Simulation summary

MACE-MPA-0 (machine-learned potential) predicts that Tl2OsBr6 (Fm-3m) has a wavenumber of the lowest-lying optical phonon at the Brillouin zone centre (negative if imaginary) of -37.57 1/cm.

PET-MAD-S 1.6 (machine-learned potential) gives ordered PbS0.75Se0.25 (R-3m) (-1.6% uniaxial strain parallel to [0001]) a wavenumber of the lowest-lying optical phonon at the Brillouin zone centre (negative if imaginary) of 34.44 1/cm.

PET-OMat-S (machine-learned potential) predicts that Ru5Ni3Ag2 (Cmmm) has a wavenumber of the lowest-lying optical phonon at the Brillouin zone centre (negative if imaginary) of 63.10 1/cm.

PET-OMat-S (machine-learned potential) gives Ta3Si3CGe5 (P3m1) a wavenumber of the lowest-lying optical phonon at the Brillouin zone centre (negative if imaginary) of 29.54 1/cm.

r2SCAN gives GaBP2 (P-4m2) a wavenumber of the lowest-lying optical phonon at the Brillouin zone centre (negative if imaginary) of 176.8 1/cm.

PET-OMat-S (machine-learned potential) gives Zr2RhGa (Pmmm) (remark: doubtful: it relaxed to a cell whose proportions differ from the given one's by over 8%) a wavenumber of the lowest-lying optical phonon at the Brillouin zone centre (negative if imaginary) of 108.2 1/cm.

PET-OMat-S (machine-learned potential) predicts that FeCoB2 (Pmn21) has a wavenumber of the lowest-lying optical phonon at the Brillouin zone centre (negative if imaginary) of 188.2 1/cm.

SevenNet-0 (machine-learned potential) predicts that Rb3K3Cu2O2 (P-4m2) has a wavenumber of the lowest-lying optical phonon at the Brillouin zone centre (negative if imaginary) of 26.77 1/cm.

MACE-MPA-0 (machine-learned potential) predicts that ordered Ga0.75Al0.25As (Cm) ((001) plane strained biaxially by +1%) has a wavenumber of the lowest-lying optical phonon at the Brillouin zone centre (negative if imaginary) of 60.44 1/cm.

PBEsol gives RbPbI2Br (P4/mmm) (at p = 2 GPa) a wavenumber of the lowest-lying optical phonon at the Brillouin zone centre (negative if imaginary) of -30.44 1/cm.

PBE gives Ga5AlP6 (P3m1) ((0001) plane strained biaxially by -0.5%) a wavenumber of the lowest-lying optical phonon at the Brillouin zone centre (negative if imaginary) of 48.98 1/cm and an orientationally averaged electronic relative permittivity εr,∞ of 9.934.

SevenNet-l3i5 (machine-learned potential) gives wurtzite AlN (P63mc) a wavenumber of the lowest-lying optical phonon at the Brillouin zone centre (negative if imaginary) of 237.3 1/cm.